## TiN(001)/monoclinic HfO2(010)/TiN(001) capacitor, Hf atom (bonded to 5 O at 1.99 to 2.34 Å and 1 F at 2.18 Å; bonded to the added F; 5.4 Å into the monoclinic HfO2(010) from the electrode's outer plane) at F on O's site (4.4 Å into the monoclinic HfO2(010) from the electrode's outer plane) in a stack
r2SCAN results
remark: one small model of the interface; the stack has a lower, rebuilt form; includes a wider rearrangement of the stack
hafnium net charge from Bader partitioning of the ground-state density: 2.72 e

## AlN(0001) with H2O adsorbed on a quarter of the first-layer Al atoms and OH on all the others, Hf atom (bonded to 4 Cl, and to 3 O of the surface) of intact adsorbed HfCl4, at a coverage of 1.00/nm²
r²SCAN on r²SCAN+rVV10 geometries results
remark: the slab has an unscreened polarization field; the surface is metastable, as it has a lower form; at best metastable, as a reacted form is lower; a bond of the surface opens
atoms-in-molecules (AIM) charge on Hf in the ground state: 2.54 e
Bader atomic charge q(Hf) in the core-hole final state, hole charge counted: 2.57 e
ΔN_Bader of the adsorbate (core-hole state minus ground state, overestimates charge transfer): 0.32